Computed values

VNb3 in P4/mmm, No. 123; MACE-MPA-0 (machine-learned potential); shear modulus (Hill average): 14.57 GPa; Young's modulus (Hill average): 42.40 GPa; elastic constant C11: 185.0 GPa; elastic constant C12: 175.3 GPa; elastic constant C13: 117.3 GPa; elastic constant C33: 221.7 GPa
CsVTe3 in C2221, No. 20; PET-OMat-S (machine-learned potential); shear modulus (Hill average): 7.84 GPa; Young's modulus (Hill average): 19.59 GPa; Poisson's ratio (Hill average): 0.249; longitudinal speed of sound in a polycrystal: 2.153 km/s; transverse speed of sound in a polycrystal: 1.244 km/s; elastic Debye temperature: 123.2 K
LaAlO3 in P21/m; PET-OMAD-S (machine-learned potential) (remark: doubtful: it relaxed to a cell whose proportions differ from the given one's by over 8%); shear modulus (Hill average): 49.04 GPa; Young's modulus (Hill average): 123.5 GPa; Poisson's ratio (Hill average): 0.259; longitudinal speed of sound in a polycrystal: 5.580 km/s; transverse speed of sound in a polycrystal: 3.183 km/s; elastic Debye temperature: 430.2 K
Ca2PdO4 in Cmmm, No. 65; DFT-PBEsol; shear modulus (Hill average): 55.25 GPa; Young's modulus (Hill average): 140.8 GPa; Poisson's ratio (Hill average): 0.274; longitudinal speed of sound in a polycrystal: 6.486 km/s; transverse speed of sound in a polycrystal: 3.617 km/s
Si2N2O in Cmc21; DFT-r2SCAN; shear modulus (Hill average): 102.3 GPa; Young's modulus (Hill average): 245.9 GPa; Poisson's ratio (Hill average): 0.202; longitudinal speed of sound in a polycrystal: 9.884 km/s; transverse speed of sound in a polycrystal: 6.043 km/s [experiment: shear modulus = 100 GPa (ceramic, extrapolated to zero porosity, MgO additive, ultrasonic phase comparison), Young's modulus = 220 GPa (ceramic, hot-pressed), Poisson's ratio = 0.2 (ceramic, extrapolated to zero porosity, MgO additive, ultrasonic phase comparison)]
In3GaS2Te4 in P1; PET-OMat-S (machine-learned potential); shear modulus (Hill average): 11.50 GPa; Young's modulus (Hill average): 28.01 GPa; highest zone-centre vibration of the computed cell: 343.8 cm⁻¹; energy of mixing from Ga2STe2 and In2STe2 in the Cc structure: 2.246 meV/atom; Poisson's ratio (Hill average): 0.218; longitudinal speed of sound in a polycrystal: 2.580 km/s
RhNiCu in P3m1, No. 156; MACE-MPA-0 (machine-learned potential); shear modulus (Hill average): 82.42 GPa; Young's modulus (Hill average): 215.1 GPa; elastic constant C11: 306.7 GPa; elastic constant C12: 135.1 GPa; elastic constant C13: 107.9 GPa; elastic constant C33: 337.7 GPa
ordered InP0.125As0.875 in R3m, No. 160; PET-OMat-S (machine-learned potential); shear modulus (Hill average): 26.44 GPa; Young's modulus (Hill average): 67.29 GPa; elastic constant C11: 89.64 GPa; elastic constant C12: 31.88 GPa; elastic constant C13: 25.91 GPa; elastic constant C33: 97.04 GPa
In4Al3As2P5 in R3m; PET-OMat-S (machine-learned potential); shear modulus (Hill average): 34.41 GPa; Young's modulus (Hill average): 87.42 GPa; elastic constant C11: 114.7 GPa; elastic constant C12: 40.54 GPa; elastic constant C13: 33.12 GPa; elastic constant C33: 128.0 GPa
Nb2Mo3 in R-3m, No. 166; PET-OMat-S (machine-learned potential); shear modulus (Hill average): 77.28 GPa; Young's modulus (Hill average): 207.6 GPa; elastic constant C11: 320.5 GPa; elastic constant C12: 164.4 GPa; elastic constant C13: 181.9 GPa; elastic constant C33: 289.2 GPa
BeAu2I3Br in Cm; SevenNet-l3i5 (machine-learned potential); shear modulus (Hill average): 3.54 GPa; Young's modulus (Hill average): 9.09 GPa; Poisson's ratio (Hill average): 0.285; longitudinal speed of sound in a polycrystal: 1.465 km/s; transverse speed of sound in a polycrystal: 0.803 km/s; elastic Debye temperature: 79.77 K
LiTaN2 in R-3m, No. 166; SevenNet-0 (machine-learned potential); shear modulus (Hill average): 46.29 GPa; Young's modulus (Hill average): 121.2 GPa; elastic constant C11: 339.6 GPa; elastic constant C12: 129.7 GPa; elastic constant C13: 18.77 GPa; elastic constant C33: 117.5 GPa
LiCu3 in Pmm2, No. 25; PET-MAD-S 1.6 (machine-learned potential); shear modulus (Hill average): 39.29 GPa; Young's modulus (Hill average): 104.0 GPa; Poisson's ratio (Hill average): 0.324; longitudinal speed of sound in a polycrystal: 4.619 km/s; transverse speed of sound in a polycrystal: 2.358 km/s; elastic Debye temperature: 347.4 K
GaBP2 in P3m1, No. 156; PET-OMAD-S (machine-learned potential); shear modulus (Hill average): 66.27 GPa; Young's modulus (Hill average): 164.8 GPa; elastic constant C11: 183.2 GPa; elastic constant C12: 69.58 GPa; elastic constant C13: 42.96 GPa; elastic constant C33: 295.3 GPa
AgAlCl4 in I-4, No. 82; DFT-PBEsol; shear modulus (Hill average): 3.24 GPa; Young's modulus (Hill average): 8.30 GPa; elastic constant C11: 8.93 GPa; elastic constant C12: 2.87 GPa; elastic constant C13: 6.38 GPa
RuCuAl2 in P63mc, No. 186; MACE-MPA-0 (machine-learned potential); shear modulus (Hill average): 54.41 GPa; Young's modulus (Hill average): 142.8 GPa; elastic constant C11: 236.7 GPa; elastic constant C12: 97.73 GPa; elastic constant C13: 68.42 GPa; elastic constant C33: 205.9 GPa
Pd7Tl in I4/mmm, No. 139; GFN1-xTB (tight binding); shear modulus (Hill average): 22.17 GPa; Young's modulus (Hill average): 62.61 GPa; elastic constant C11: 135.4 GPa; elastic constant C12: 115.2 GPa; elastic constant C13: 107.6 GPa; elastic constant C33: 133.5 GPa
Ca2BaTe3 in P-3m1, No. 164; PET-OMAD-S (machine-learned potential); shear modulus (Hill average): 21.29 GPa; Young's modulus (Hill average): 53.18 GPa; elastic constant C11: 62.10 GPa; elastic constant C12: 18.95 GPa; elastic constant C13: 24.81 GPa; elastic constant C33: 56.48 GPa
Rb2Li2OBr2 in I4/mmm, No. 139; MACE-MPA-0 (machine-learned potential); shear modulus (Hill average): 8.83 GPa; Young's modulus (Hill average): 22.58 GPa; elastic constant C11: 29.83 GPa; elastic constant C12: 28.08 GPa; elastic constant C13: 3.53 GPa; elastic constant C33: 29.08 GPa
Hf6CO2 in P-31m, No. 162; MACE-MPA-0 (machine-learned potential); shear modulus (Hill average): 75.12 GPa; Young's modulus (Hill average): 196.9 GPa; elastic constant C11: 282.3 GPa; elastic constant C12: 126.3 GPa; elastic constant C13: 114.4 GPa; elastic constant C33: 282.7 GPa
Hf3Co3Ni3In2Ga in Imm2, No. 44; PET-OMat-S (machine-learned potential); shear modulus (Hill average): 54.57 GPa; Young's modulus (Hill average): 145.8 GPa; highest zone-centre vibration of the computed cell: 209.0 cm⁻¹; energy of mixing from HfCoNiIn and HfCoNiGa in the F-43m structure: 5.861 meV/atom; Poisson's ratio (Hill average): 0.336; longitudinal speed of sound in a polycrystal: 4.468 km/s
Mn4ZnAl in Cmmm, No. 65; PET-OMat-S (machine-learned potential); shear modulus (Hill average): 110.2 GPa; Young's modulus (Hill average): 276.7 GPa; Poisson's ratio (Hill average): 0.256; longitudinal speed of sound in a polycrystal: 6.737 km/s; transverse speed of sound in a polycrystal: 3.860 km/s; elastic Debye temperature: 562.6 K
Pd5Sn in C2, No. 5; PET-OMAD-S (machine-learned potential); shear modulus (Hill average): 54.03 GPa; Young's modulus (Hill average): 148.3 GPa; Poisson's ratio (Hill average): 0.373; longitudinal speed of sound in a polycrystal: 4.748 km/s; transverse speed of sound in a polycrystal: 2.140 km/s; elastic Debye temperature: 289.6 K
BaAs2Sb in C2/m, No. 12; PET-OMAD-S (machine-learned potential); shear modulus (Hill average): 12.94 GPa; Young's modulus (Hill average): 34.26 GPa; Poisson's ratio (Hill average): 0.324; longitudinal speed of sound in a polycrystal: 2.949 km/s; transverse speed of sound in a polycrystal: 1.505 km/s; elastic Debye temperature: 162.1 K